Simulation summary

When Y3Ir2Ge4 (C2/m) is calculated with r2SCAN, the formation enthalpy is -0.88 eV atom⁻¹.
We ran r2SCAN on RbH2PO4 (I-42d) and found that its average volume of rubidium atoms by Bader partitioning is 26.9 Å³, its average volume of hydrogen atoms by Bader partitioning is 1.1 Å³, its average volume of phosphorus atoms by Bader partitioning is 2.9 Å³ and its average volume of oxygen atoms by Bader partitioning is 17.6 Å³.
When NbWMo4 (Cmmm) is calculated with r2SCAN, the per-atom electron population of the occupied Nb(4d) states is 4.2, the occupied Nb 4d band center relative to the Fermi level is -2.65 eV, the per-atom electron population of the occupied W(5d) states is 4.8, the occupied W 5d band center relative to the Fermi level is -2.83 eV, the per-atom electron population of the occupied Mo(4d) states is 5.2 and the occupied Mo 4d band center relative to the Fermi level is -2.74 eV.
We ran HSE06 on Sr2Pd3O8 (R-3m) and found that its calculated direct band gap is 2.46 eV and its calculated band gap with SOC is 2.35 eV.
We ran r2SCAN+rVV10 on β-gold monoselenide (C2/m) and found that its single-crystal elastic constant C46 is 5.6 GPa.
When tetragonal NaBiWO4(SeO4) (I-4) is calculated with r2SCAN, the per-atom electron population of the occupied Se(4p) states is 1.4, the occupied Se 4p band center relative to the valence band maximum is -5.73 eV, the per-atom electron population of the occupied O(2p) states is 4.9 and the occupied O 2p band center relative to the valence band maximum is -2.31 eV.
We ran r2SCAN on orthorhombic Ir5AuZn6 (Immm) and found that its L* (CIELAB colour) is 78, its color coordinate a* is 0.00, its yellowness (b*) is 2 and its CIELAB chroma C* is 2.
When orthorhombic BaPd5Si3 (Cmcm) is calculated with r2SCAN, the formation enthalpy is -0.74 eV atom⁻¹.
When trigonal LiGaUBr6 (P-31c) is calculated with r2SCAN+U, the magnetic polarization J is 0.079 T.
We ran r2SCAN+U on orthorhombic dicalcium ferrite (Ima2) and found that its splitting between the top valence band and the next same-spin band is 0.00 eV.
When Y5Mo2C7 (Cmmm) is calculated with r2SCAN, the Vzz(Mo) is -17.3 ×10²¹ V/m², the EFG asymmetry (Mo) is 0.68, the abs(CQ) for Mo is 9.19 MHz and the highest zero-field quadrupole resonance frequency of the Mo nuclei is 2.57 MHz.
We ran r2SCAN+rVV10 on BaCaAuSb (F-43m) and found that its nearest-neighbour Ba–Au distance is 3.40 Å, its nearest-neighbour Ba–Sb distance is 3.40 Å and its nearest-neighbour Ca–Au distance is 3.40 Å.
When V6Cr5Rh (Immm) is calculated with r2SCAN, the nearest-neighbour V–Cr distance is 2.52 Å and the nearest-neighbour V–Rh distance is 2.59 Å.
When cubic Sr2InVO6 (Fm-3m) is calculated with r2SCAN, the splitting of the top two valence bands is 0.00 eV.
When triclinic C26H24Cl6Ga2P2 (P-1) is calculated with r2SCAN+rVV10, the mh* (18° from b) is 3.4 m0, the m* of holes at 26° from the normal to (100) is 5.8 m0 and the hole mass along an axis tilted 13° from [1−11] is 20 m0.
When MgAg14Ga (Amm2) is calculated with r2SCAN, the mean atomic volume is 17.3 Å³/atom.